Crystal; Space group; Functional; Remark; Orientationally averaged effective hole mass (harmonic average) [m_e]; Mixing energy relative to ZnSiN2 and MgSiN2 in the I-42d structure [meV per atom]
monoclinic MgZn3Si4N8; C2; DFT (PBEsol); doubtful: it relaxed to a cell whose proportions differ from the given one's by over 8%; 1.467; -1.312